- strontium thioaluminate (SrAl₂S₄) (No. 66), neutral interstitial oxygen (Oᵢ), 28-atom supercell, referenced to the pure elements: HSE06 (remark: doubtful: it includes the strain energy of another functional's geometry) formation energy E_f -0.90 eV
- sodium trithiophosphate (Na₃POS₃) (No. 36), neutral phosphorus interstitial (Pᵢ), 32-atom supercell, referenced to the pure elements: r2SCAN+D3(BJ)-ATM (remark: doubtful: it includes the strain energy of another functional's geometry) formation energy E_f 1.71 eV
- TiRu₃O₈ (No. 10), neutral oxygen-site vacancy (VO) (site 1 of 4), 48-atom supercell, referenced to the pure elements: HSE06 (remark: doubtful: it includes the strain energy of another functional's geometry) formation energy E_f 2.83 eV
- La₆IrO₁₂ (No. 148), neutral lanthanum interstitial (Laᵢ), 38-atom supercell, referenced to the pure elements: LDA (remark: doubtful: it includes the strain energy of another functional's geometry) formation energy E_f -4.65 eV
- ZnAl₄GeN₆ (No. 8), neutral aluminum-site vacancy (VAl) (site 1 of 2), 36-atom supercell, referenced to the pure elements: MACE-MPA-0+D3(BJ) (machine-learned potential) formation energy E_f 7.74 eV
- ScTiNi4Ga2 (P-6m2), neutral Ni vacancy (next to 3 Ga, 4 Ni, 3 Sc and 1 Ti), 32-atom cell, from the pure elements: HSE06 (remark: doubtful: it includes the strain energy of another functional's geometry) formation energy E_f 1.30 eV
- CdZn₅Te₆ (No. 146), neutral tellurium-site vacancy (VTe) (site 3 of 4), 24-atom supercell, referenced to the pure elements: HSE06 formation energy E_f 3.33 eV
- YInAlN₃ (No. 4), neutral aluminum-on-yttrium antisite defect (AlY), 36-atom supercell, referenced to the pure elements: MACE-MPA-0 (machine-learned potential) formation energy E_f 1.12 eV